the gas-phase dissociative ionization e⁻ + Ru(chd)(CO)2 → Ru(chd)(CO)⁺ + CO + 2 e⁻, chd: 1,3-cyclohexadiene by ωB97M-V//ωB97X-D3(BJ) (remark: not checked against measurements; far from the other functionals) -> thermodynamic energy threshold E_thr at 0 K 8.34 eV
slab model of the orthorhombic Pca21 HfO2 (100) surface (free-standing, 6 cation layers), polar axis c, 1×2 cell, bare, doped with 1 Si for Hf per 51 Å² cell, dopants in the outermost cation layer by PBEsol on r2SCAN+rVV10 geometries (remark: the same calculation in r2SCAN+rVV10 missed its lab check; the doped film is only metastable; includes the doped film's leaving its phase with the dopants in the middle) -> energy of segregation from the middle of the slab (negative if exothermic) -0.396 eV per Si
C_i at the asymmetric 64° GB (8 -9 1 12)/(3 2 -5 -18), hcp Ru, site ranked 101 of 106 from the most stable by a learned potential, 0.8 solute atoms per nm² by r2SCAN -> shortest C-Ru contact 1.85 Å, carbon solute charge by Bader partitioning -0.68 e, volume of the Voronoi polyhedron around the C solute 9.5 Å³
amorphous Al2O3 film surface with an areal OH density of 7.2/nm², tetrakis(dimethylamido)molybdenum adsorbed on a full inhibitor layer of acetylacetone (enol) (bound by Hacac + OH* → C5H7O2* + H2O; 3.6 per nm²), less one molecule per cell,, 1.11 nm² cell, gas at 10 Pa by transition-state theory on rev-vdW-DF2//r2SCAN+rVV10 (remark: not checked against measurements; one patch of a glass that a learned potential made; the slab has a lower form; with estimated vibrations) -> log10 of the fractional coverage of physisorbed or chemisorbed intact molecules in equilibrium with the gas at 250 °C, not counting reactions -9.6